carbon diffusion along the (10-11)[1-210] symmetric tilt grain boundary in hexagonal close-packed ruthenium by r²SCAN (remark: this method missed its lab check) => energy difference between substitutional C and the most stable state of C there 1.40 eV, ΔE(C_i) relative to the most stable C state there 0.00 eV
C diffusion along the coincidence interface of Rh(111) with N-terminated WC-type TaN(0001), matched at 16:13 surface cells, rotated by 13.9°, TaN strained by 1.5% and 1.5% by r²SCAN (remark: this method missed its lab check; an idealized interface) => energy difference between substitutional C and the most stable state of C there 0.00 eV, ΔE(C_i) relative to the most stable C state there 0.12 eV
C grain boundary diffusion along the Σ9 (221)[1-10] symmetric tilt boundary in fcc Au by PBEsol (remark: the same calculation in r2SCAN missed its lab check) => energy difference between substitutional C and the most stable state of C there 0.33 eV, ΔE(C_i) relative to the most stable C state there 0.00 eV